Formula  Space group  System  Theory  Remark  Result
TaPd  P4/mmm  -  DFT (r2SCAN)  -  volume 16.0 Å³ per atom
Ti2Mo2C3  I4/mmm  -  MS-B86bl  doubtful: it includes the strain energy of another functional's geometry  formation energy -0.38 eV per atom
TaAgAl  Imma  -  PET-OMat-S (machine-learned potential)  -  volume 16.6 Å³ per atom
NaTbO2  No. 141  under biaxial strain of +0.5% in the (001) plane  DFT (r2SCAN)  without LO-TO splitting  highest zone-center phonon 414 cm⁻¹